At the HISS level, In on Si's site near the interface of SiO2 on Si(001) (3.6 Å into the Si from interface 1) (remark: one site in one model; shallow levels aren't counted) shows a stable charge with the Fermi level at the VBM of Si of 0.00 e and a stable charge with the Fermi level at the CBM of Si of -1 e.

At the rev-vdW-DF2//r2SCAN+rVV10 level, atomic F adsorbed on 4H-SiC(0001), with one OH on each top Si atom (areal density of adsorbates: 1.02 nm⁻²) (remark: not checked against measurements; a self-trapped state could be lower; the gap nearly closes, so it's sensitive to the cell and method; an idealized termination) shows an adsorption energy (negative if bound) of -2.22 eV and an adsorption energy (against half a free F2 molecule) of -1.05 eV.

According to transition-state theory on PBE0-D3(BJ), the gas-phase reaction MoCl6 + H2O → MoCl5(OH) + HCl (remark: not checked against measurements; the barrier from the reactants' complex may be much higher) has a log10 of the rate per molecule in s⁻¹ under 100 Pa of the co-reactant (200 °C) of -4.5, a log10 of the rate per molecule in s⁻¹ under 100 Pa of the co-reactant (300 °C) of -3.1 and a log10 of the rate per molecule in s⁻¹ under 100 Pa of the co-reactant (400 °C) of -2.1.

At the GGA-PBEsol level, diffusion of the F_{O}-V_{O} complex in m-ZrO2 (path: the lowest for long-range travel within one plane, charge +3) (remark: the pair may not be bound; not checked against measurements) shows a migration barrier of 1.22 eV.

According to RPA@PBEsol//r2SCAN+rVV10, atomic oxygen adsorbed on the clean (110) facet of W (areal density of adsorbates: 0.88 nm⁻²) (remark: not checked against measurements; the RPA's k-mesh may be too coarse) has an adsorption energy (negative if bound) of -6.61 eV.

According to rev-vdW-DF2//r2SCAN+rVV10, Al2O3 (amorphous, OH-terminated, rearranged) with Br substituted for OH at an areal density of 1.8 nm⁻² (1.11 nm² surface cell) (remark: a rebuilt layer, which a real surface needn't reach; one patch of a glass that a learned potential made) has a shift of the vacuum level from the unmodified surface (against the potential deep in the slab) of 1.36 eV.

According to transition-state theory on r2SCAN+rVV10, an isolated Al adatom on the bare NiAl(110) surface (remark: this method missed its lab check on barriers) has a rate per path of hopping in the second easiest direction (25 °C) of 110 s⁻¹, a rate per path of hopping in the second easiest direction (100 °C) of 14000 s⁻¹, a rate per path of hopping in the second easiest direction (250 °C) of 3.8e+06 s⁻¹ and a rate per path of hopping in the second easiest direction (400 °C) of 8.4e+07 s⁻¹.

At the transition-state theory on ωB97M-V//r2SCAN+rVV10 level, dichlorobis(cyclopentadienyl)hafnium adsorbed on amorphous Si3N4, surface groups: 4.3 NH2/nm² + 4.3 NH/nm² (1.16 nm² supercell) (remark: not checked against measurements; one patch of a glass that a learned potential made; the reference surface relaxed to a lower form; the slab has a lower form) shows a Arrhenius activation energy of molecular desorption (250 °C) of 0.97 eV, a log10 of the rate constant of molecular desorption in s⁻¹ (150 °C) of 6.2, a log10 of the rate constant of molecular desorption in s⁻¹ (250 °C) of 8.4, a log10 of the rate constant of molecular desorption in s⁻¹ (350 °C) of 9.9 and a log10 of the rate constant of molecular desorption in s⁻¹ (450 °C) of 11.0.